* Ir3RhAl4 (I4/mmm, no. 139), (100) surface, 8.4 Å slab: r2SCAN+SOC vacuum work function 5.1 eV
* Pd5AgZn4 (P4/mmm, no. 123), (101) surface, 11.4 Å slab: MACE-MPA-0 (machine-learned potential) surface formation energy 1.4 J m⁻²
* Cu3Si (P63/mmc, no. 194), (0001) surface, 10.2 Å slab: BEEF-vdW vacuum work function 5.1 eV
* Rb4Cd2PbSn (Amm2): HSE (remark: doubtful: it includes the strain energy of another functional's geometry) formation enthalpy -0.2 eV per atom
* fluorite-type NpH2, (111) surface, 8.9 Å slab: r²SCAN (remark: not the ground state) vacuum work function 2.5 eV
* VMnIrNi (Pmmm, no. 47): GGA-PBEsol (remark: doubtful) cell parameter a 3.578 Å, b-axis lattice constant 3.658 Å, lattice parameter c 3.671 Å
* Ag2HgGeS2Se2 (Fmm2, no. 42), (110) surface, 8.6 Å slab: HSE surface formation energy 0.4 J m⁻²
* Hf2TiPt2Ni2As4 (Pm, no. 6): GGA-PBEsol mean density of states in a window of roughly ±0.4 eV centred on E_F 0.359 states/eV per atom
* In4SbSe3 (I4/mmm): r2SCAN+SOC mean density of states in a window of roughly ±0.4 eV centred on E_F 0.323 states/eV per atom
* Cd2Pb4Sn6Te10SeS (P1, no. 1): GGA-PBEsol volume per atom 30 Å³ per atom
* V2Mo (I4/mmm, no. 139), (110) surface, 6.4 Å slab: GGA-PBEsol surface formation energy 2.9 J m⁻²
* Ga4AlAs5 (Cm), neutral As-on-Ga antisite (site 4 of 4), 30-atom cell, from the pure elements: GGA-PBEsol energy of formation 2.0 eV